{"formula": "zirconium mononitride (ZrN)", "sg": "Fm3̄m, no. 225", "case": "neutral V_N", "xc": "PBEsol on r²SCAN geometries", "remark": "not checked against measurements", "formation energy referenced to N₂ [eV]": 3.40}
{"formula": "a-InGaZnO₄ (cooling rate 3 K/ps)", "case": "In atom (bonded to 4 O at 2.01 to 2.14 Å), pristine structure from quench run 3", "xc": "HSE06 on r²SCAN geometries", "remark": "such values missed their lab check, which had only other elements; a learned potential made the glass", "¹¹⁵In C_Q [MHz]": 312}
{"formula": "Ta2N", "sg": "P-31m", "case": "Ta migration by the vacancy mechanism, self-diffusion", "xc": "r2SCAN", "remark": "not checked against measurements; activation energies built on it missed their lab check", "migration energy in the (001) plane [eV]": 3.66, "upper bound on the migration barrier for three-dimensional diffusion [eV]": 4.35}
{"formula": "O in place of N in a stack of (010) monoclinic ZrO₂ between (001) TiN electrodes", "case": "depth in electrode 4.2 Å (from interface 1), coordination 6 Ti, sheet density 9.2×10¹³ cm⁻²", "xc": "PBEsol", "remark": "one site in one model; not checked against measurements", "E^f at E_F of the metal electrode, vs. O₂ and N₂ molecules [eV]": -1.72}
{"formula": "bare Mo(110)", "case": "C atom (bonded to 2 H and C, and to 3 Mo of the surface) of intact adsorbed (2,4-dimethylpentadienyl)(ethylcyclopentadienyl)ruthenium, coverage 0.89 per nm²", "xc": "PBEsol ΔSCF on r²SCAN+rVV10 geometries", "remark": "not checked against measurements; partly dissociated, with a bond stretched by over 18%", "core-level C 1s binding-energy shift (relative to C bonded to 2 H, C and Ru in gaseous Ru(EtCp)(dmpd), after adding the adsorbate-free surface's work function) [eV]": 0.07}
{"formula": "wurtzite GaN", "sg": "P63mc", "case": "As on N's site next to a vacancy of N, charge +1, atom: Ga with 2 N at 1.96 Å, 1 As at 2.28 Å and 1 Ga at 2.69 Å, 1.7 Å from the defect", "xc": "PBEsol ΔSCF on r²SCAN geometries", "remark": "such values missed their lab check, which had only other elements", "Ga 2p XPS chemical shift relative to the defect-free host [eV]": 0.34}
{"formula": "breakdown of W(OH)Cl₄ already adsorbed on tungsten (110) into WCl₄* and OH*", "xc": "harmonic transition-state theory on r²SCAN+rVV10//rev-vdW-DF2", "remark": "the same calculation in rev-vdW-DF2 missed its lab check on barriers", "log10 of the forward rate constant in s⁻¹ at 200 °C": 11.7, "log10 of the forward rate constant in s⁻¹ at 300 °C": 12.0, "log10 of the forward rate constant in s⁻¹ at 400 °C": 12.1, "log10 of the reverse rate coefficient in s⁻¹ per surface site at 300 °C, for unit coverages of the reacting species": 5.8}
{"formula": "bare RuAl(110)", "case": "surface Ru atom (bonded to 6 Al and 4 Ru, and to Si and I of the adsorbate; 0.2 Å above the adsorbate-free surface's top heavy atom) beside reacted SiH2I2 (split into SiH (on Ru), H (on Ru), I (on Ru) and I (on Al and Ru)), coverage 1.00 per nm²", "xc": "RPBE ΔSCF on r²SCAN+rVV10 geometries", "remark": "its lab check passed, but had no case like this; its calibration, in a metal, may not carry over; other products may be lower", "E_B(Ru 3d5/2) (E_F = 0, calibrated to one experimental line) [eV]": 279.11}